Calculated properties

r2SCAN+U run on monoclinic Ni₅O₁₂Te₂ (C2, no. 5) finished: average electron effective mass = 15.00 m₀
r2SCAN+U run on monoclinic Na₂CoPd₂O₆ (sodium cobalt palladium oxide) (C2/m, no. 12) finished: closest Pd–O contact distance = 2.01 Å, closest Co–O contact distance = 2.05 Å, closest Na–O contact distance = 2.37 Å
r²SCAN run on monoclinic intermetallic La₂IrGa₂ (C2/m, no. 12) (remark: metallic, and in good metals electrons carry most of the heat) finished: B/G ratio = 5.00, speed of longitudinal sound waves = 3.28 km s⁻¹, transverse wave speed cT = 1.30 km s⁻¹, average sound velocity = 1.48 km s⁻¹, Debye temperature TD = 152 K, theoretical minimum κL = 0.39 W m-1 K-1
r²SCAN run on hexagonal intermetallic Mg₃Ir (P6₃cm, no. 185) finished: compression modulus = 81 GPa
HSE06 run on RaFe2AmO5 (P4/nmm) finished: calculated band gap = 1.4 eV
r²SCAN run on LiCuSnO4 (C2/m) finished: hole eff. mass (22° from ab-plane normal) = 1.4 m₀, b-axis hole mass mh,b = 3.9 m₀, effective mass of holes in a direction inclined at 3° to [101̄] = 15 m₀
r2SCAN+rVV10 run on rhombohedral NaPb₂InI₆ (sodium lead indium iodide) (R3, no. 146) finished: ΔHf = -0.8 eV/atom
r²SCAN run on tetragonal AgPtF₄ (silver platinum fluoride) (I4/mcm, no. 140) finished: atomic volume = 14 Å^3/atom
r²SCAN run on monoclinic HfZrO (hafnium zirconium oxide) (P2₁/c, no. 14) finished: absorption cross section per unit volume of a small sphere in water from 400 to 700 nm = 13 μm²/μm³, absorption cross section per unit volume of a small sphere in water from 700 to 1350 nm = 5.3 μm²/μm³
r2SCAN+SOC run on La2AgAlS5 (Cmc21) finished: electronic band gap at the r2SCAN+SOC level = 1.63 eV
HSE06 run on nickelboussingaultite ((NH₄)₂Ni(SO₄)₂·6H₂O) finished: largest unsigned sphere-projected magnetic moment among nickel sites = 1.74 μ_B
r2SCAN+rVV10 run on monoclinic PdInTe₄ (palladium indium telluride) (C2/m, no. 12) finished: compression modulus = 53 GPa
r²SCAN run on VNiB (Cmcm) finished: interband imaginary permittivity ε″ at 0.5 eV = 59, interband imaginary permittivity ε″ at 0.75 eV = 54, interband imaginary permittivity ε″ at 1 eV = 48, interband imaginary permittivity ε″ at 1.25 eV = 46, interband imaginary permittivity ε″ at 1.5 eV = 39, interband imaginary permittivity ε″ at 2 eV = 25
HSE06 run on rhombohedral AgPSi (R3m, no. 160) finished: calculated band gap = 1.4 eV
r²SCAN run on hexagonal intermetallic Mg₁₄ZrZn (P6̄m2, no. 187) finished: real permittivity ε′ at 633 nm = -24, imaginary part of the dielectric function at 633 nm = 20
r²SCAN run on monoclinic Ba₈Cr₃N₈ (barium chromium nitride) (C2/m, no. 12) finished: mean-field transition temperature TMF = 70 K, Weiss temperature = -60 K